Calculated properties

## Ta$_2$CrMn$_2$Co [C2/m, monoclinic]
GGA-PBEsol results
remark: without LO-TO splitting
highest Γ-point phonon frequency: 344 1/cm

## rock-salt CrN [Fm-3m]
WC results
net spin moment: 1.2 Bohr magnetons per atom

## SrYScTe$_4$ [P2/m, monoclinic], biaxially strained by +1.6% in the (001) plane
PET-OMAD-S (machine-learned potential) results
ΔE vs. the undeformed cell: 3.279 meV atom⁻¹
mean in-plane normal stress in the tension-positive convention: 0.933 GPa

## CsCuS [P63/mmc]
HSE results
computed E$_{gap}$: 1.4 eV